Mo₃ReS₈ (space group #6) ((001) in-plane biaxial strain of -0.8%) was studied in DFT-LDA, where its density of states within about 0.4 eV of the Fermi energy equals 0.235 states/eV per atom.